Crystal	Space group	Case	Functional	Average volume per atom [Å³/atom]
Cd5 Hg1 S3 Te3	Cm	-0.8% biaxial strain in the (001) plane	DFT-r2SCAN	30
Ag1 Hg1 S1	Ima2	-	MACE-MPA-0+D3(BJ) (machine-learned potential)	26
In3Ga5Sb5As3	Pmm2	-	DFT-r2SCAN	29
Ru1 Zr4	R-3m	-	DFT-r2SCAN	21